| Crystal | Space group | Case | Method | Remark | Result |
|---|---|---|---|---|---|
| hydroxylated ZnO(10-10) surface of wurtzite with 3.0 terminal OH, 3.0 bridging OH and 3.0 H2O molecules per nm² | - | surface O atom (bonded to H and 3 Zn; donating an H bond to O; 1.7 Å below the adsorbate-free surface's top heavy atom) beside reacted acetic acid (split into C2H3O2 (on Zn) and H (on O)), coverage 0.75 × 10¹⁴ cm⁻² | r2SCAN on r2SCAN+rVV10 geometries | other products may be lower | atoms-in-molecules (AIM) charge on O in the ground state -1.34 e; final-state partial charge on O from Bader analysis, including the charge of the core hole -0.86 e |
| BSG (Si30B8O72, B:Si = 4:15) | - | one CO2 molecule, at one cell's bottleneck, in a ring of 8 Si, 2 B and 10 O atoms, centred 1.78 Å from the nearest atom of the undisturbed glass, closest contact C to O 2.39 Å | r2SCAN on r2SCAN+rVV10 geometries | not checked against measurements; the glass is a bond-switching model; a lower site may be missing | diffusion energy barrier ΔE_diff (top of the easiest pathway through the glass, with the lowest-energy site as zero) 1.43 eV |
| ruthenium interstitial in amorphous MgAl2O4 | - | -1 charge state, Fermi level at the middle of the gap, averaged over supercells using the most stable site in each | HSE06 on r2SCAN geometries | not checked against measurements; a learned potential made the glass | solution energy referenced to the isolated Ru atom 0.52 eV |
| cubic Al2Lu | Fd-3m, cubic | N–vacancy defect pair (N_i–Va_Lu) | r2SCAN meta-GGA | - | relaxation volume in a 192-site supercell 4.3 Å^3; nearest defect atom–Al distance 1.89 Å; N–vacancy-centre distance 1.85 Å |